r2SCAN gives Ru2AlSn (P4/mmm) a DOS(E_F) of 0.34 per eV per atom.